Computed values

HfZnO3 (R3c, #161) | PBEsol | second-order elastic constant C13: 129.3 GPa | second-order elastic constant C33: 258.9 GPa | second-order elastic constant C44: 80.14 GPa | νH: 0.316 | longitudinal acoustic velocity (polycrystalline average): 5.891 km/s | polycrystalline transverse sound velocity: 3.056 km/s
ordered NaBr0.75Cl0.25 (Pm-3m, #221), +2% biaxial strain parallel to (001), zero out-of-plane strain | r2SCAN | hole effective mass (harmonic mean over directions): 1.142 m_e | strain energy: 3.664 meV per atom | average in-plane stress (tensile positive): 1.204 GPa